With r²SCAN+rVV10, we obtain for one Ne atom in HfO<sub>2</sub> with an amorphous structure (most favorable site in one cell, center to nearest glass atom 2.54 Å before insertion, shortest contact after insertion 2.60 Å for Ne–O, no thermal motion) (remark: a learned potential made the glass) a net charge on the Ne atom by Bader partitioning of -0.04 e, a largest single-atom displacement of the glass network of 0.07 Å and a deformation energy of the glass of 0.02 eV.
Calculations on one Ne atom in ZrO<sub>2</sub> with an amorphous structure (saddle-point configuration at one amorphous cell's Zr4O4 ring bottleneck, nearest atom 1.53 Å from the center in the gas-free matrix, minimum penetrant–matrix distance Ne–O 2.11 Å) with r²SCAN+rVV10 (remark: a learned potential made the glass) yield a net charge on the Ne atom by Bader partitioning of -0.06 e, a largest single-atom displacement of the glass network of 0.60 Å and a deformation energy of the glass of 1.38 eV.
Calculations on one Ne atom in hydrogenated amorphous silicon carbide (a-SiC:H, 42 at.% H, Si<sub>40</sub>C<sub>44</sub>H<sub>60</sub> cell) (activated complex at the bottleneck of one simulation box, ring composition Si11C11, nearest atom of the unperturbed glass 1.62 Å from the center, minimum guest–host separation r(Ne···H) = 2.01 Å) with r²SCAN+rVV10 (remark: the glass is a bond-switching model) yield a net charge on the Ne atom by Bader partitioning of -0.05 e, a largest single-atom displacement of the glass network of 0.75 Å and a deformation energy of the glass of 0.36 eV.
With r²SCAN+rVV10, we obtain for one Ne atom in porous organosilicate glass (SiCOH) with a CH3:Si ratio of 2:3 (Si<sub>27</sub>C<sub>18</sub>O<sub>45</sub>H<sub>54</sub> model) (saddle point at a single cell's diffusion bottleneck, whose center is 2.89 Å from the closest atom of the guest-free glass, closest contact d(Ne–O) = 2.94 Å) (remark: the glass is a bond-switching model; a lower path may be missing) a net charge on the Ne atom by Bader partitioning of -0.01 e, a largest single-atom displacement of the glass network of 0.05 Å and a deformation energy of the glass of 0.00 eV.
Calculations on one Ne atom in amorphous SiO2 of low density (at one cell's bottleneck, in a ring of 8 Si and 8 O atoms, centred 2.29 Å from the nearest atom of the undisturbed glass, closest contact Ne to O 2.51 Å, at the transition state) with r²SCAN+rVV10 (remark: the glass is a bond-switching model) yield a net charge on the Ne atom by Bader partitioning of -0.02 e, a largest single-atom displacement of the glass network of 0.22 Å and a deformation energy of the glass of 0.08 eV.
Calculations on one Ne atom in Si<sub>40</sub>O<sub>40</sub>N<sub>18</sub>C<sub>10</sub>H<sub>14</sub> model of amorphous SiOCN with 11 at.% hydrogen (most favorable site in one cell, center to nearest glass atom 2.65 Å before insertion, shortest contact after insertion 2.65 Å for Ne–H, no thermal motion) with r²SCAN+rVV10 (remark: the glass is a bond-switching model) yield a net charge on the Ne atom by Bader partitioning of -0.01 e, a largest single-atom displacement of the glass network of 0.01 Å and a deformation energy of the glass of 0.00 eV.
Calculations on one Ne atom in Al<sub>2</sub>O<sub>3</sub> with an amorphous structure (saddle-point configuration at one amorphous cell's Al6O6 ring bottleneck, nearest atom 0.68 Å from the center in the gas-free matrix, minimum penetrant–matrix distance Ne–O 2.17 Å) with r²SCAN+rVV10 (remark: a learned potential made the glass; bonds of the glass change) yield a net charge on the Ne atom by Bader partitioning of -0.06 e, a largest single-atom displacement of the glass network of 1.72 Å, a deformation energy of the glass of 2.40 eV and a residual network strain energy once the penetrant is removed of 1.90 eV.